Computed values

crystal & space group & system & observed & functional & remark & result \\
\hline
KCuO2 & Cmcm & (100) surface, 11.2 Å film & - & r2SCAN+D3(BJ)-ATM & - & surface energy 0.38 J/m2 \\
CsLiTeBr2Cl4 & C2 & - & - & GGA-PBEsol & - & bulk modulus 13 GPa \\
Y2Pd6Si & R-3m & - & - & optB86b-vdW & doubtful: it includes the strain energy of another functional's geometry & formation energy -0.90 eV/atom \\
Ta8CuN9 & R3m & intermediate defect pair & - & r²SCAN & - & density of states within about 0.4 eV of the Fermi level 0.257 states/eV per atom; interaction energy of the pair (negative for attraction) 0.386 eV \\
Fe8Co5Ni3 & P4mm & Ru_Fe (site 8 of 8), with 12.5% ruthenium & - & DFT-LDA & - & density of states within about 0.4 eV of the Fermi level 1.366 states/eV per atom; spin polarisation near the Fermi level -58.24 %; net spin moment of the cell 28.54 μB; largest spin moment on one atom 2.648 μB \\
RhCo2NiAl4 & R-3m & - & - & HSE & - & density of states within about 0.4 eV of the Fermi level 0.212 states/eV per atom; spin polarisation near the Fermi level 0.01 %; largest spin moment on one atom 1.424 μB \\
Cu2ZnGeSe3Te & Cm & - & - & GGA-PBEsol & - & density of states within about 0.4 eV of the Fermi level 0.142 states/eV per atom \\
Au5Zn2Al2 & C2/m & - & - & r²SCAN & - & density of states within about 0.2 eV of the Fermi level 0.239 states/eV per atom \\
Rb3NiO2 & P42/mnm & (100) surface, 12.5 Å film & - & HSE & - & largest spin moment on one atom 0.941 μB \\
Sr2AuN & R-3m & (11-20) slab, 7.6 Å thick film & - & HSE & - & electron affinity 2.06 eV \\
RbCrO3Cl (rubidium chlorochromate) & P21/c & Li_i[0], cell size N_atoms = 24 & - & PBEsol+SOC & - & net spin moment of the cell 0.999 μB; largest spin moment on one atom 0.433 μB; largest orbital moment on one atom, in size 0.010 μB \\
BaIr4Ge6 & I-42m & (001) slab, 9.0 Å thick film & - & r²SCAN & - & work function 4.09 eV \\
Ag2HgSnS2Te2 & C2 & In substituting for Hg, 1 in 4 & - & GGA-PBEsol & - & substitution energy -0.29 eV \\
LaTaO4 & Cmc21 & Mo substituting for La, 1 in 4 & - & B3PW91 & - & theoretical gap between filled and empty levels 2.389 eV; net spin moment of the cell 3 μB; largest spin moment on one atom 2.502 μB \\
Fe2Co3Ir7 & Cmmm & - & - & HSE & - & density of states within about 0.4 eV of the Fermi level 0.539 states/eV per atom; spin polarisation near the Fermi level 12.32 %; largest spin moment on one atom 3.581 μB; energy of mixing from Fe5Ir7 and Co5Ir7 in the Cmmm structure -51.99 meV/atom \\
Cs2InBiI6 & R-3 & (10-10) surface, 10.2 Å film & - & r2SCAN+D3(BJ) & - & theoretical band gap 1.17 eV \\
hexagonal GeSb4Te7 & P-3m1 & - & a = 4.21, c = 23.65 Å (hexagonal) & r2SCAN+rVV10 & - & lattice constant a 4.269 Å; lattice constant c 24.08 Å \\
Co2AuS4 & I41/amd & - & - & DFT-LDA & - & density of states within about 0.4 eV of the Fermi level 0.491 states/eV per atom \\
Hf2ZrTiTe8 & - & V_Hf[0] in a sheet, cell size N_atoms = 36 & - & TM & - & work function 5.27 eV \\
CdHg3ZnS5 & Cm & Hg_S[0] (site 1 of 5), cell size N_atoms = 30 & - & GGA-PBEsol & - & largest spin moment on one atom 0.009 μB \\
Hg2ZnSe3 & P3m1 & (11-20) slab, 8.4 Å thick film & - & r²SCAN & - & electron affinity 4.53 eV \\
In15FeSe16 & P3m1 & - & - & r2SCAN+D3(BJ) & - & lattice constant a 8.026 Å; lattice constant c 16.90 Å \\
Zr4O & R-3 & O_i[0], in the zirconium-rich limit, using a cell of 30 atoms & - & GGA-PBEsol & - & formation energy 0.33 eV \\
InGa5Sb6 & P2 & Sn substituting for Ga (site 2 of 3), 1 in 10 & - & DFT-LDA & doubtful: it includes the strain energy of another functional's geometry & substitution energy 0.78 eV \\